When rhombohedral Sc₂AsSb (R-3m) is calculated with DFT-r2SCAN, the V/N is 22.9 A^3/atom.
When tetragonal ScGaCu₂S₄ (I-4) is calculated with DFT-PBEsol, the V/N is 19.3 A^3/atom.
When HfZr2SiO8 (Immm) is calculated with DFT-PBEsol, the V/N is 11.4 A^3/atom.
We ran MACE-MPA-0 (machine-learned potential) on orthorhombic VTaHf₂Si₄ (Pmm2) and found that its V/N is 16.0 A^3/atom.
When rhombohedral GeSb₆S₁₀ (R-3m) (biaxially strained by -3% in the (0001) plane) is calculated with r²SCAN+rVV10, the V/N is 23.0 A^3/atom.
When tetragonal In₄LuLa₃ (P4/mmm) is calculated with DFT-r2SCAN, the V/N is 29.3 A^3/atom.
When trigonal Al₅InP₃Sb₃ (P3m1) (biaxially strained by -0.8% in the (0001) plane) is calculated with mBEEF, the V/N is 25.1 A^3/atom.
When rhombohedral Be₂Mg₅Se₃Te₄ (R3m) is calculated with DFT-PBEsol, the V/N is 26.9 A^3/atom.